DFT results

According to unimolecular rate theory on ωB97M(2)//PBE0-D3(BJ), gaseous Rh(cod)Cp (10 Pa in 100 Pa of N2, cod: 1,5-cyclooctadiene) (remark: the same calculation in ωB97M-V missed its lab check on main-group rates; faster routes may be missing; the fastest channel needs a change of spin, so may be far slower) has a log10 of an upper bound on the total one-step unimolecular decomposition rate in s⁻¹ at 100 °C of -35.1, a log10 of an upper bound on the total one-step unimolecular decomposition rate in s⁻¹ at 200 °C of -23.5, a log10 of an upper bound on the total one-step unimolecular decomposition rate in s⁻¹ at 300 °C of -15.9, a log10 of an upper bound on the total one-step unimolecular decomposition rate in s⁻¹ at 400 °C of -10.6 and a temperature for an upper-limit total one-step unimolecular decomposition rate of 0.01 s⁻¹ of 665 °C.

At the unimolecular rate theory on CCSD(T)//PBE0-D3(BJ) level, gaseous Ir(CH2CHCHCH2)Cp (N2 bath gas at 100 Pa, reactant at 10 Pa) (remark: the same calculation in ωB97M-V missed its lab check on main-group rates; the fastest channel needs a change of spin, so may be far slower) shows a log10 of an upper bound on the total one-step unimolecular decomposition rate in s⁻¹ at 100 °C of -40.5, a log10 of an upper bound on the total one-step unimolecular decomposition rate in s⁻¹ at 200 °C of -28.2, a log10 of an upper bound on the total one-step unimolecular decomposition rate in s⁻¹ at 300 °C of -20.2, a log10 of an upper bound on the total one-step unimolecular decomposition rate in s⁻¹ at 400 °C of -14.5 and a temperature for an upper-limit total one-step unimolecular decomposition rate of 0.01 s⁻¹ of 795 °C.

According to unimolecular rate theory on ωB97M(2)//PBE0-D3(BJ), gaseous N2O (N2 bath gas at 100 Pa, reactant at 10 Pa) (remark: the same calculation in ωB97M-V missed its lab check on main-group rates; the fastest channel needs a change of spin, so may be far slower) has a log10 of an upper bound on the total one-step unimolecular decomposition rate in s⁻¹ at 100 °C of -13.2, a log10 of an upper bound on the total one-step unimolecular decomposition rate in s⁻¹ at 200 °C of -8.5, a log10 of an upper bound on the total one-step unimolecular decomposition rate in s⁻¹ at 300 °C of -5.5, a log10 of an upper bound on the total one-step unimolecular decomposition rate in s⁻¹ at 400 °C of -3.4 and a temperature for an upper-limit total one-step unimolecular decomposition rate of 0.01 s⁻¹ of 485 °C.

At the unimolecular rate theory on ωB97M-V//PBE0-D3(BJ) level, gaseous SiH3CH2CHCH2 (10 Pa in 100 Pa of N2) (remark: this method missed its lab check on main-group rates; faster routes may be missing) shows a log10 of an upper bound on the total one-step unimolecular decomposition rate in s⁻¹ at 100 °C of -24.7, a log10 of an upper bound on the total one-step unimolecular decomposition rate in s⁻¹ at 200 °C of -15.7, a log10 of an upper bound on the total one-step unimolecular decomposition rate in s⁻¹ at 300 °C of -9.8, a log10 of an upper bound on the total one-step unimolecular decomposition rate in s⁻¹ at 400 °C of -5.7 and a temperature for an upper-limit total one-step unimolecular decomposition rate of 0.01 s⁻¹ of 525 °C.

At the unimolecular rate theory on PBE0-D3(BJ) level, gaseous CoCl2 (10 Pa in 100 Pa of N2) (remark: the same calculation in ωB97M-V missed its lab check on main-group rates; faster routes may be missing) shows a log10 of an upper bound on the total one-step unimolecular decomposition rate in s⁻¹ at 100 °C of -49.9, a log10 of an upper bound on the total one-step unimolecular decomposition rate in s⁻¹ at 200 °C of -35.9, a log10 of an upper bound on the total one-step unimolecular decomposition rate in s⁻¹ at 300 °C of -26.8 and a log10 of an upper bound on the total one-step unimolecular decomposition rate in s⁻¹ at 400 °C of -21.1.

At the unimolecular rate theory on PBE0-D3(BJ) level, gaseous SiI3CH3 (N2 bath gas at 100 Pa, reactant at 10 Pa) (remark: the same calculation in ωB97M-V missed its lab check on main-group rates) shows a log10 of an upper bound on the total one-step unimolecular decomposition rate in s⁻¹ at 100 °C of -22.7, a log10 of an upper bound on the total one-step unimolecular decomposition rate in s⁻¹ at 200 °C of -14.2, a log10 of an upper bound on the total one-step unimolecular decomposition rate in s⁻¹ at 300 °C of -8.7, a log10 of an upper bound on the total one-step unimolecular decomposition rate in s⁻¹ at 400 °C of -4.9 and a temperature for an upper-limit total one-step unimolecular decomposition rate of 0.01 s⁻¹ of 510 °C.

At the unimolecular rate theory on ωB97M-V//PBE0-D3(BJ) level, gaseous Ni(CH2CHCH2)Cp (N2 bath gas at 100 Pa, reactant at 10 Pa) (remark: this method missed its lab check on main-group rates; the fastest channel needs a change of spin, so may be far slower) shows a log10 of an upper bound on the total one-step unimolecular decomposition rate in s⁻¹ at 100 °C of -14.5, a log10 of an upper bound on the total one-step unimolecular decomposition rate in s⁻¹ at 200 °C of -7.3, a log10 of an upper bound on the total one-step unimolecular decomposition rate in s⁻¹ at 300 °C of -2.6, a log10 of an upper bound on the total one-step unimolecular decomposition rate in s⁻¹ at 400 °C of 0.7 and a temperature for an upper-limit total one-step unimolecular decomposition rate of 0.01 s⁻¹ of 315 °C.

At the unimolecular rate theory on ωB97M-V//PBE0-D3(BJ) level, gaseous MoO3 (N2 bath gas at 100 Pa, reactant at 10 Pa) (remark: this method missed its lab check on main-group rates) shows a log10 of an upper bound on the total one-step unimolecular decomposition rate in s⁻¹ at 100 °C of -63.5, a log10 of an upper bound on the total one-step unimolecular decomposition rate in s⁻¹ at 200 °C of -47.3, a log10 of an upper bound on the total one-step unimolecular decomposition rate in s⁻¹ at 300 °C of -36.9 and a log10 of an upper bound on the total one-step unimolecular decomposition rate in s⁻¹ at 400 °C of -29.5.

According to unimolecular rate theory on ωB97M(2)//PBE0-D3(BJ), gaseous WOBr2 (N2 bath gas at 100 Pa, reactant at 10 Pa) (remark: the same calculation in ωB97M-V missed its lab check on main-group rates; a ground state's spin is unsure) has a log10 of an upper bound on the total one-step unimolecular decomposition rate in s⁻¹ at 100 °C of -40.5, a log10 of an upper bound on the total one-step unimolecular decomposition rate in s⁻¹ at 200 °C of -29.3, a log10 of an upper bound on the total one-step unimolecular decomposition rate in s⁻¹ at 300 °C of -22.1 and a log10 of an upper bound on the total one-step unimolecular decomposition rate in s⁻¹ at 400 °C of -17.1.

At the unimolecular rate theory on PBE0-D3(BJ) level, gaseous NbF3 (10 Pa in 100 Pa of N2) (remark: the same calculation in ωB97M-V missed its lab check on main-group rates; a ground state's spin is unsure) shows a log10 of an upper bound on the total one-step unimolecular decomposition rate in s⁻¹ at 100 °C of -60.9, a log10 of an upper bound on the total one-step unimolecular decomposition rate in s⁻¹ at 200 °C of -45.2, a log10 of an upper bound on the total one-step unimolecular decomposition rate in s⁻¹ at 300 °C of -35.1 and a log10 of an upper bound on the total one-step unimolecular decomposition rate in s⁻¹ at 400 °C of -28.0.

At the unimolecular rate theory on CCSD(T)//PBE0-D3(BJ) level, gaseous Al(CH3)ClI (N2 bath gas at 100 Pa, reactant at 10 Pa) (remark: the same calculation in ωB97M-V missed its lab check on main-group rates) shows a log10 of an upper bound on the total one-step unimolecular decomposition rate in s⁻¹ at 100 °C of -30.1, a log10 of an upper bound on the total one-step unimolecular decomposition rate in s⁻¹ at 200 °C of -20.1, a log10 of an upper bound on the total one-step unimolecular decomposition rate in s⁻¹ at 300 °C of -13.7, a log10 of an upper bound on the total one-step unimolecular decomposition rate in s⁻¹ at 400 °C of -9.3 and a temperature for an upper-limit total one-step unimolecular decomposition rate of 0.01 s⁻¹ of 705 °C.

According to unimolecular rate theory on CCSD(T)//PBE0-D3(BJ), gaseous CH3CH2C(O)CHCHCCH (10 Pa in 100 Pa of N2) (remark: the same calculation in ωB97M-V missed its lab check on main-group rates; faster routes may be missing) has a log10 of an upper bound on the total one-step unimolecular decomposition rate in s⁻¹ at 100 °C of -25.1, a log10 of an upper bound on the total one-step unimolecular decomposition rate in s⁻¹ at 200 °C of -15.4, a log10 of an upper bound on the total one-step unimolecular decomposition rate in s⁻¹ at 300 °C of -9.1, a log10 of an upper bound on the total one-step unimolecular decomposition rate in s⁻¹ at 400 °C of -4.7 and a temperature for an upper-limit total one-step unimolecular decomposition rate of 0.01 s⁻¹ of 480 °C.